Simulation summary

Q: What does r2SCAN+rVV10 give for LaAgSb2 [P4/nmm]?
A: The lowest plasma frequency of any direction is 1.03 eV, the highest plasma frequency of any direction is 5.30 eV, the root-mean-square Fermi velocity is 9.67 10⁵ m/s, the resistivity times mean free path is 27.6 10⁻¹⁶ Ω m², the resistivity times mean free path, along the best axis is 18.9 10⁻¹⁶ Ω m² and the resistivity times mean free path, along the worst axis is 374.3 10⁻¹⁶ Ω m².

Task: estimate the PBEsol result for CuZr3Te6 [P21/m].
Answer: lowest plasma frequency of any direction 0.71 eV, highest plasma frequency of any direction 2.70 eV, root-mean-square Fermi velocity 3.36 10⁵ m/s, resistivity times mean free path 61.9 10⁻¹⁶ Ω m², resistivity times mean free path, along the best axis 25.5 10⁻¹⁶ Ω m² and resistivity times mean free path, along the worst axis 242.4 10⁻¹⁶ Ω m²

Task: estimate the r2SCAN result for LaB5C [P4mm].
Answer: lowest plasma frequency of any direction 5.83 eV, highest plasma frequency of any direction 6.52 eV, root-mean-square Fermi velocity 8.53 10⁵ m/s, resistivity times mean free path 10.9 10⁻¹⁶ Ω m², resistivity times mean free path, along the best axis 10.4 10⁻¹⁶ Ω m² and resistivity times mean free path, along the worst axis 12.1 10⁻¹⁶ Ω m²

Task: estimate the r2SCAN result for CrB-type MoB.
Answer: lowest plasma frequency of any direction 6.10 eV, highest plasma frequency of any direction 7.66 eV, root-mean-square Fermi velocity 6.62 10⁵ m/s, resistivity times mean free path 7.3 10⁻¹⁶ Ω m², resistivity times mean free path, along the best axis 5.7 10⁻¹⁶ Ω m² and resistivity times mean free path, along the worst axis 9.3 10⁻¹⁶ Ω m²